Computed values

(110) surface of molybdenum with a 2×1 superstructure of oxygen in threefold hollows at half-monolayer coverage, O atom (bonded to H and O; donating an H bond to O) of intact adsorbed H2O2, surface coverage 0.89 nm⁻²
functional: PBEsol ΔSCF on r²SCAN+rVV10 geometries
remark: at best metastable, as a reacted form is lower
O 1s core-level binding energy (CLBE, Fermi-level reference, aligned to one measured peak): 532.67 eV

(101)-oriented α-cristobalite SiO2 with a single-silanol surface concentration of 4.9 × 10¹⁴ cm⁻², O atom (in C4H10AlO4; bonded to C and O; accepting an H bond from O) of the adsorbed product of the step O-AlMe(OiPr)* + O3 → O-Al(OiPr)(OOOMe)* (earlier: AlMe2(OiPr) monomer binds at O-H and loses Me as CH4), surface coverage 0.61 nm⁻²
functional: HSE06 ΔSCF on r²SCAN+rVV10 geometries
remark: its lab check passed, but had no case like this; the product may have lower forms; less sure, as electrons probably drifted into a level that the hole pulls down
oxygen 1s ionisation energy referred to the adsorbate-free surface's vacuum level after calibration against a single measured line: 539.76 eV
O 1s CLS relative to the substrate component: 1.81 eV

hydroxylated (0001) surface of α-Al2O3 with a bridging OH density of 15.3 nm⁻², surface O atom (bonded to Al, and to Ta of the adsorbate; 0.4 Å above the adsorbate-free surface's top heavy atom) beside the adsorbed product of the step O-H* + Ta(NMe2)5 → O-Ta(NMe2)4* + HNMe2, surface coverage 0.73 nm⁻²
functional: HSE06 ΔSCF on r²SCAN+rVV10 geometries
remark: its lab check passed, but had no case like this; the product may have lower forms
oxygen 1s ionisation energy referred to the adsorbate-free surface's vacuum level after calibration against a single measured line: 534.18 eV
O 1s CLS relative to the substrate component: 0.02 eV

OH-terminated m-HfO2(-111) (terminal OH: 2.3 nm⁻², bridging OH: 2.3 nm⁻²), O atom (bonded to H and C, and to Hf of the surface; donating an H bond to O) of intact adsorbed BuOH, surface coverage 0.76 nm⁻²
functional: PBEsol ΔSCF on r²SCAN+rVV10 geometries
remark: its lab check passed, but had no case like this
oxygen 1s ionisation energy referred to the adsorbate-free surface's vacuum level after calibration against a single measured line: 537.94 eV
O 1s CLS relative to the substrate component: 2.59 eV

fluorinated bixbyite In2O3(111) surface (3.4 bridging F/nm²), surface O atom (bonded to 3 In; 0.6 Å below the surface's top heavy atom; one of 9 alike)
functional: r²SCAN ΔSCF on r²SCAN+rVV10 geometries
remark: its lab check passed, but had no case like this
O 1s BE (vs. E_vac, one-point calibration to experiment): 535.25 eV
O 1s CLS relative to the substrate component: -0.14 eV
O 1s core-level shift excluding final-state screening, relative to the same line of the substrate: -0.17 eV
relaxation contribution to the O 1s chemical shift with respect to the substrate peak: 0.03 eV

clean monoclinic ZrO2(-111) surface, surface O atom (bonded to 3 Zr, and to W of the adsorbate; 0.5 Å below the adsorbate-free surface's top heavy atom) beside reacted WF6 (split into F5W (on O and Zr) and F (on Zr)), surface coverage 0.75 nm⁻²
functional: PBEsol ΔSCF on r²SCAN+rVV10 geometries
remark: its lab check passed, but had no case like this; other products may be lower
oxygen 1s ionisation energy referred to the adsorbate-free surface's vacuum level after calibration against a single measured line: 535.88 eV
O 1s CLS relative to the substrate component: 0.54 eV

clean TiN(100) surface, O atom (bonded to N, and to Ti of the surface) of intact adsorbed NO, surface coverage 0.86 nm⁻²
functional: r²SCAN ΔSCF on r²SCAN+rVV10 geometries
remark: its lab check passed, but had no case like this
O 1s core-level binding energy (CLBE, Fermi-level reference, aligned to one measured peak): 531.29 eV

monoclinic HfO2(010) between Pt(111) electrodes, O atom (bonded to 4 Hf at 2.13 to 2.31 Å; 4.2 Å into the monoclinic HfO2(010) from the electrode's outer plane) in a stack
functional: r²SCAN ΔSCF
remark: atoms' shifts narrowly missed their lab check; one small model of the interface; the oxide's binding energies are probably too high
O 1s core-electron binding energy (CEBE) from the Fermi level, with one-line calibration to experiment: 530.18 eV

monoclinic HfO2(010) between TiN(001) electrodes with 3.7 more O per nm², O atom (bonded to 1 Ti at 1.92 Å and 3 Hf at 2.19 to 2.43 Å; bonded to the added Ti; 4.2 Å into the monoclinic HfO2(010) from the electrode's outer plane) at Ti on Hf's site (3.2 Å into the monoclinic HfO2(010) from the electrode's outer plane) in a stack
functional: LAK ΔSCF on r²SCAN geometries
remark: atoms' shifts narrowly missed their lab check; one small model of the interface; the oxide's binding energies are probably too high
O 1s core-electron binding energy (CEBE) from the Fermi level, with one-line calibration to experiment: 531.20 eV

a-InGaZnO4 functionalized with OH at 6.9 groups/nm², O atom (in CO; bonded to C, and to Zn of the surface) of reacted CO (turned into CHO2 (with OH from the slab, on In and Zn)), surface coverage 0.86 nm⁻²
functional: HSE06 ΔSCF on r²SCAN+rVV10 geometries
remark: its lab check passed, but had no case like this; one small patch, and a learned potential made the glass; the surface is metastable, as it has a lower form; other products may be lower
oxygen 1s ionisation energy referred to the adsorbate-free surface's vacuum level after calibration against a single measured line: 537.21 eV
O 1s CLS relative to the substrate component: 2.67 eV

hydroxylated wurtzite ZnO(10-10), with 3.0 terminal OH, 3.0 bridging OH and 3.0 H2O per nm², surface O atom (bonded to 3 Zn; accepting an H bond from O; 1.6 Å below the surface's top heavy atom; one of 4 alike)
functional: PBEsol ΔSCF on r²SCAN+rVV10 geometries
O 1s BE (vs. E_vac, one-point calibration to experiment): 534.84 eV
O 1s CLS relative to the substrate component: -0.21 eV

clean MgO(100) surface, O atom (bonded to Mo, and to Mg of the surface; O-Mo 1.71 Å, O-surface Mg 2.18 Å) of intact adsorbed MoO2Cl2, surface coverage 0.71 nm⁻²
functional: HSE06 ΔSCF on r²SCAN+rVV10 geometries
remark: its lab check passed, but had no case like this; a bond of the surface opens; less sure, as electrons probably drifted into a level that the hole pulls down
oxygen 1s ionisation energy referred to the adsorbate-free surface's vacuum level after calibration against a single measured line: 535.85 eV
O 1s CLS relative to the substrate component: 2.16 eV

bare anatase-phase TiO2 (101) substrate, surface O atom (bonded to 2 Ti, and to Mo of the adsorbate; 0.3 Å above the adsorbate-free surface's top heavy atom) beside reacted MoOCl4 (split into Cl3MoO (on O and Ti) and Cl (on Ti)), surface coverage 0.86 nm⁻²
functional: r²SCAN ΔSCF on r²SCAN+rVV10 geometries
remark: its lab check passed, but had no case like this; other products may be lower
oxygen 1s ionisation energy referred to the adsorbate-free surface's vacuum level after calibration against a single measured line: 536.82 eV
O 1s CLS relative to the substrate component: 1.24 eV
O 1s core-level shift excluding final-state screening, relative to the same line of the substrate: 1.21 eV
relaxation contribution to the O 1s chemical shift with respect to the substrate peak: 0.03 eV

bare Ir(111) surface, O atom (bonded to C and Si, and to Ir of the surface; one of 2 alike) of intact adsorbed Si(OEt)4, surface coverage 0.98 nm⁻²
functional: r²SCAN ΔSCF on r²SCAN+rVV10 geometries
remark: its lab check passed, but had no case like this
O 1s core-level binding energy (CLBE, Fermi-level reference, aligned to one measured peak): 532.25 eV

clean C54 TiSi2(001) surface, O atom (bonded to 2 Si and Ti of the surface) of reacted O2 (split into 2 × O (on Si and Ti)), surface coverage 0.64 nm⁻²
functional: PBEsol ΔSCF on r²SCAN+rVV10 geometries
remark: its lab check passed, but had no case like this; the thin slab distorts; the surface is metastable, as it has a lower form; other products may be lower
O 1s core-level binding energy (CLBE, Fermi-level reference, aligned to one measured peak): 531.54 eV

Ru(0001), with a quarter layer of O in hcp hollows (2×2), surface O atom (bonded to 2 Ru, and to Si of the adsorbate; 0.6 Å above the adsorbate-free surface's top heavy atom) beside reacted Si(nPr)Cl3 (split into C3H7ClSi (on O and Ru) and 2 × Cl (on Ru)), coverage 0.99 per nm²
functional: r²SCAN ΔSCF on r²SCAN+rVV10 geometries
remark: its lab check passed, but had no case like this; other products may be lower
O 1s core-level binding energy (CLBE, Fermi-level reference, aligned to one measured peak): 529.94 eV

bare Si(100) p(2×2) surface with tilted dimers, O atom (in ClMoO2; bonded to Mo, and to Si of the surface) of the adsorbed product of the step MoO2Cl2 → MoO2Cl* + Cl*, surface coverage 0.85 nm⁻²
functional: PBEsol ΔSCF on r²SCAN+rVV10 geometries
remark: its lab check passed, but had no case like this; the product may have lower forms; less sure, as electrons probably drifted into a level that the hole pulls down
oxygen 1s ionisation energy referred to the adsorbate-free surface's vacuum level after calibration against a single measured line: 535.92 eV

bare W(110) surface, O atom (bonded to C, and to 2 W of the surface; one of 2 alike) of intact adsorbed Mo(CO)6, surface coverage 0.88 nm⁻²
functional: RPBE ΔSCF on r²SCAN+rVV10 geometries
remark: its lab check passed, but had no case like this; at best metastable, as a reacted form is lower
O 1s core-level binding energy (CLBE, Fermi-level reference, aligned to one measured peak): 531.41 eV